DFT results

cleavage of boron from surface-bound BBB, with B2 and B both staying adsorbed, on tetragonal WSi₂(112) terminated by silicon by harmonic transition-state theory on rev-vdW-DF2 (remark: this method missed its lab check on barriers; the surface itself rearranges; a lower path, on which other bonds change too, may exist; only an estimate, as no saddle converged) -> log10 of the forward rate coefficient in s⁻¹ at 200 °C 0.9, log10 of the forward rate coefficient in s⁻¹ at 300 °C 3.0, log10 of the forward rate coefficient in s⁻¹ at 400 °C 4.5
WO₂Cl adsorbed on the W(110) surface by rev-vdW-DF2 (remark: this method missed its lab check on binding energies) -> adsorption free energy in the harmonic approximation at 200 °C and 10 Pa -3.86 eV, adsorption free energy in the harmonic approximation at 300 °C and 10 Pa -3.56 eV, adsorption free energy in the harmonic approximation at 400 °C and 10 Pa -3.27 eV
m-HfO₂, C interstitial defect, net spin moment: 0 μB for charge +4, 1 μB for charge +3, metastable defect configuration for charge +3 by HSE (remark: one charge is never the lowest (negative U); the host also self-traps holes; such barriers missed their lab check, and real ones can be far lower) -> classical activation energy for hole capture at charge +3, from the CC diagram 2.20 eV
Zr(N(CH3)2) adsorbed on Si-terminated ZrSi2(021) (axes c < a < b) by optB88-vdW//rev-vdW-DF2 (remark: the same calculation in rev-vdW-DF2 missed its lab check) -> formation energy (reference phases: Zr(s), CH₄(g), NH₃(g), H₂(g)) -0.07 eV
amorphous InGaZnO4 of low density (5.24 g/cm³), O atom (neighbours Ga at 1.79 Å (which has 4 O), Zn at 2.08 Å (4 O), In at 2.21 Å (6 O), In at 2.28 Å (5 O); 2.61 Å from the defect) at interstitial H (charge -1; as H on metal; nearest metals In at 1.8 Å, Zn at 2.0 Å, Zn at 2.4 Å, Zn at 2.5 Å and In at 3.2 Å) by HSE06 ΔSCF on r²SCAN geometries (remark: not checked against measurements; a learned potential made the glass; usually not the lowest form at this charge; without the cell's charged background, about 0.2 eV higher per unit of positive charge) -> XPS chemical shift ΔEb of the O 1s level relative to its mean in the defect-free film -0.24 eV
Ca- and O-deficient CaTiO₃ perovskite (1 V_Ca and 1 V_O in 8 formula units), lowest-energy configuration found, zero stress, space group P1 by GGA-PBEsol (remark: not checked against measurements; functionals give different space groups) -> lowest Γ-point optical phonon frequency (38-atom cell, no LO-TO splitting) 54 1/cm, highest optical phonon frequency at q = 0 (38-atom cell, no non-analytical correction) 844 1/cm
AlCl adsorbate on the Al/Sc-terminated Al₃Sc(111) facet by RPBE//rev-vdW-DF2 (remark: the same calculation in rev-vdW-DF2 missed its lab check) -> adsorption energy E_ads (negative = bound) -1.80 eV, formation energy w.r.t. Al(s) + HCl(g) + H₂(g) -1.46 eV
N₂H₄ on NH-covered TiN(111) (θ = 1 ML NH, next-layer N sites), associative (non-dissociative) adsorption at 1.08 nm⁻² by r²SCAN+rVV10 (remark: an idealized termination) -> energy cost of deforming the surface to its adsorbed geometry 0.05 eV, molecular deformation energy on adsorption 0.00 eV, adsorbate-surface interaction energy E_int at the adsorbed geometry -0.43 eV, non-local dispersion part of the adsorption energy -0.17 eV, ΔZPVE upon adsorption 0.04 eV, maximum adsorbate vibrational wavenumber (harmonic approximation) 3545 1/cm
wz-GaN with a cation-site In concentration of 33.3%, (0001) film, -3% epitaxial strain, one Ga₃₂In₁₆N₄₈ SQS supercell by r²SCAN+rVV10 (remark: this method missed its lab check) -> optical dielectric constant normal to the c-axis 5.91, ε∞,∥ 6.37
atomic F adsorbed on GaN(10-10), with one F on each top Ga and one H on each top N, θ = 1.01 nm⁻² by r²SCAN+rVV10 (remark: not checked against measurements; the program warned about an electronic state; a self-trapped state could be lower; the gap nearly closes, so it's sensitive to the cell and method) -> adsorption energy (negative if bound) -1.58 eV, adsorption energy with respect to 1/2 F₂(g) -0.72 eV
SiO₂ model cluster SiF₃-OSi(OH)₃ at the third transition state of its silicon–oxygen bond cleavage by H₃PO₄ in aqueous medium, 3 further explicit waters, etchant at 1 mol/L, associative path; at this point: H transfer by ωB97M-V/SMD//B3LYP-D4 -> Si–O(leaving group) Wiberg bond index 0.41, IAO charge on the central Si atom 1.96 e, leaving-oxygen IAO charge -0.89 e
GaNiY in Pnma, no. 62, b is the shortest and c the longest lattice vector by r²SCAN -> a-axis lattice constant 6.901 Å, cell length b 4.292 Å, cell parameter along the c axis 7.221 Å
OH-terminated amorphous Al₂O₃ (7.2 OH nm⁻²), reaction O-H* + ZnEt2 → O-ZnEt* + C2H6 (ZnEt2 = diethylzinc), A = 1.11 nm², P = 10 Pa by transition-state theory on rev-vdW-DF2//r²SCAN+rVV10 (remark: this method missed its lab check on sticking probabilities; one patch of a glass that a learned potential made; the slab has a lower form) -> Arrhenius Ea of the reaction from the adsorbed state at 250 °C 0.34 eV, log k (base 10, k in s⁻¹) for the surface reaction from the adsorbed state at 250 °C 8.7, log10(k_rev/s⁻¹) at 250 °C -2.5, log10 of the reactive sticking probability at 250 °C -1.3
Ru(C5H7O2)3 adsorbed on H-modified Ru(0001) (5.0 H adatoms per nm²), 1.59 nm² cell, acac: acetylacetonate by RPBE//rev-vdW-DF2 (remark: the same calculation in rev-vdW-DF2 missed its lab check on clean surfaces; the search may have missed a lower arrangement of the layer) -> adsorption energy E_ads (negative = bound) 1.36 eV, shift in adsorption energy vs. the clean surface (positive if weaker) 0.31 eV
otherwise clean Si(001)-2×1, band of the bend of SnH bonded to three Si (2 modes per cell) at the reacting site before the step Cl* + H* → HCl(g) (at neighbouring atoms of two dimers in one row (Si-Cl and Sn-H)), 2.4 nm² cell by r²SCAN+rVV10 -> intensity-weighted mean harmonic frequency 461 1/cm, ν̃_harm with H replaced by ²H 326 1/cm
the reaction CH2CH* → C2H2* + H* on Si-terminated PtSi(011) (axes b < a < c) by r²SCAN+rVV10//rev-vdW-DF2 (remark: not checked against measurements) -> energy of reaction with all species adsorbed separately -0.20 eV